orthorhombic GaAl2P2Sb (space group Imm2, No. 44); r²SCAN; effective mass of electrons 0.20 m_0
tetragonal YSc2InN4 (space group I-4m2, No. 119); GGA-PBE; effective mass of electrons 0.31 m_0
monoclinic Na6SiWO8 (space group P2, No. 3), +1% biaxial strain in the (100) plane, other dimensions held; r²SCAN; effective mass of electrons 3.80 m_0
trigonal Na2PdC2 (space group P-3m1, No. 164), at 2.5 GPa; optB88-vdW; effective mass of electrons 0.21 m_0
monoclinic AsPO5 (space group Cc, No. 9); r²SCAN+D3(BJ)-ATM; effective mass of electrons 0.67 m_0
rhombohedral Y3AlO6 (space group R3, No. 146); GGA-PBEsol; effective mass of electrons 0.49 m_0
monoclinic ordered Hf0.5Ti0.5O2 (space group C2/m, No. 12), +0.8% biaxial strain in the (001) plane; GGA-PBEsol; effective mass of electrons 0.81 m_0
monoclinic InGaB2N4 (space group Pm, No. 6); DFT-LDA; effective mass of electrons 0.28 m_0
triclinic In2AlGaS6 (space group P1, No. 1); GGA-PBE; effective mass of electrons 0.26 m_0
monoclinic Zn3In2GeO8 (space group Cm, No. 8); GGA-PBEsol; effective mass of electrons 0.19 m_0
B2NP (space group P-6m2); PBE+D3(BJ); effective mass of electrons 0.11 m_0
trigonal ordered AlP0.5As0.5 (space group P3m1, No. 156); PBEsol+D3(BJ)-ATM; effective mass of electrons 0.35 m_0
trigonal SnZnO2 (space group P3m1, No. 156); r²SCAN; effective mass of electrons 0.48 m_0
lithium niobite (LiNbO2), -2.4% uniaxial strain along [0001]; GGA-PBEsol; effective mass of electrons 1.52 m_0
rhombohedral ordered In0.625Al0.375P (space group R3m, No. 160), R3m order with 25% unlike pairs; GGA-PBEsol (remark: doubtful); effective mass of electrons 0.11 m_0
tetragonal Ga2S2Te (space group I4_1md, No. 109), +3.6% biaxial strain in the (001) plane; GGA-PBEsol (remark: doubtful); effective mass of electrons 0.46 m_0
W4S7Se (space group P3m1); DFT-LDA; effective mass of electrons 0.52 m_0
trigonal WMoSe2Te2 (space group P3m1, No. 156), -1.5% biaxial strain in the (0001) plane; PBE+D3(BJ) (remark: doubtful: the k-points may have missed a band edge, or a crossing of bands); effective mass of electrons 0.43 m_0
Sn3Ge3Si6N16 (space group P1), -2.25% biaxial strain in the (010) plane; GGA-PBEsol; effective mass of electrons 0.35 m_0
monoclinic In2AlAs3 (space group Pm, No. 6), -1.2% uniaxial strain along [100]; GGA-PBEsol (remark: doubtful: the gap is so narrow that the bands may be inverted); effective mass of electrons 0.03 m_0
monoclinic HfSSe (space group C2/m, No. 12), +2.25% shear strain between [010] and [001]; optB88-vdW (remark: doubtful); effective mass of electrons 0.45 m_0
rhombohedral In3Al2As3P2 (space group R3m, No. 160); GGA-PBE; effective mass of electrons 0.04 m_0
orthorhombic TeMoO6 (space group Cmmm, No. 65); r²SCAN; effective mass of electrons 0.40 m_0
BaBiO2Cl (space group Cmcm), -1% biaxial strain in the (001) plane; DFT-LDA (remark: doubtful); effective mass of electrons 0.84 m_0
rhombohedral YAlO3 (space group R32, No. 155); r²SCAN; effective mass of electrons 0.56 m_0
Ce3ZrO8 (space group P4/mmm); r²SCAN (remark: doubtful); effective mass of electrons 3.36 m_0
γ-P3N5, +2.4% biaxial strain in the (001) plane, other dimensions held; PBEsol+D3(BJ); effective mass of electrons 0.74 m_0
rhombohedral CaB2SnO6 (space group R-3, No. 148), at 8 GPa; AM05; effective mass of electrons 0.77 m_0
AlSe, sheet; GGA-PBEsol; effective mass of electrons 0.34 m_0
monoclinic ordered CdSe0.5Te0.5 (space group Cm, No. 8), -2% biaxial strain in the (001) plane; GGA-PBEsol (remark: doubtful: the gap is so narrow that the bands may be inverted); effective mass of electrons 0.05 m_0
orthorhombic Ga3P2N (space group Cmc2_1, No. 36), +1.6% uniaxial strain along [001]; vdW-DF-cx; effective mass of electrons 0.11 m_0
HfZrS4, sheet, +1.5% biaxial strain in its plane; r²SCAN (remark: doubtful); effective mass of electrons 0.58 m_0